Computed values

Calculations on orthorhombic IrV (-0.5% uniaxial deformation along [100]) with SG4 (remark: doubtful: the average over energy may be far from the value at the Fermi level itself, and can even change the other way) yield a density of states N(E) averaged over approximately EF ± 0.2 eV of 0.675 states/eV per atom.

With TM, we obtain for tetragonal BaGa₃Mg (I4̄m2, no. 119) (remark: doubtful: the cell isn't fully relaxed) a calculated energy gap of 0.00 eV.

With LDA, we obtain for tetragonal CuMoZr₂ (P4/mmm, no. 123) (at the lattice parameters of Zr₂MoAu) a density of states N(E) averaged over approximately EF ± 0.2 eV of 0.941 states/eV per atom and a ⟨vF⟩ of 3.524 10⁵ m/s.

Calculations on orthorhombic PPtY₂ (Amm2, no. 38) with r2SCAN yield a total EPC strength λ of 0.304 and an electron mean free path at 300 K of 7.872 nm.

Calculations on cubic AuCuSn (F4̄3m, no. 216) with LDA yield a density of states N(E) averaged over approximately EF ± 0.2 eV of 0.360 states/eV per atom and a ⟨vF⟩ of 11.36 10⁵ m/s.

Calculations on monoclinic S₅SeZr₃ (Cm, no. 8) with HSE06+D3(BJ) yield a formation energy from the elements of -1.81 eV per atom.

With PET-MAD-S 1.6 (machine-learned potential), we obtain for triclinic ordered Hf₀.₅Ti₀.₅Ta₄Mo (P1̄, no. 2) a K0 of 145 GPa.

With PET-OMat-S (machine-learned potential), we obtain for orthorhombic ordered In₀.₅Al₀.₅BP₂ (Pmm2, no. 25) (under 7.5 GPa) a lowest Γ-point phonon frequency excluding acoustic modes (imaginary reported as negative) of 73.39 cm^-1.

With PBEsol, we obtain for tetragonal AlCu₂Mg₈Zn (P422, no. 89) (+0.5% uniaxial deformation along [001]) a volume per atom of 18.8 Å^3/atom.

Calculations on orthorhombic Si₂TaTi (Amm2, no. 38) (at the lattice parameters of ZrTiSi₂) with r2SCAN yield a total EPC strength λ of 0.663 and an electron mean free path at 300 K of 3.597 nm.

Calculations on TiAu2Zn (P4/mmm) with MACE-MPA-0 (machine-learned potential) yield an elastic modulus C44 of 67.92 GPa and a Poisson's ratio (Voigt–Reuss–Hill average) of 0.355.

Calculations on rhombohedral ordered MnS₀.₄Te₀.₆ (R3m, no. 160) with PBEsol (remark: not the ground state) yield a formation energy from the elements of -0.02 eV per atom.

Calculations on YAgSn (P-6m2) with HSEsol+SOC yield a density of states N(E) averaged over approximately EF ± 0.4 eV of 0.229 states/eV per atom.

Calculations on hexagonal CuSiSr (P6₃/mmc, no. 194) with MN12-L yield a density of states N(E) averaged over approximately EF ± 0.2 eV of 0.713 states/eV per atom.

Calculations on orthorhombic BaN₈OSi₆ (Imm2, no. 44) with LDA yield a volume per atom of 11.7 Å^3/atom.

With PET-MAD-S 1.6 (machine-learned potential), we obtain for Cs2GaF5 (P4/mmm) a volume per atom of 21.3 Å^3/atom.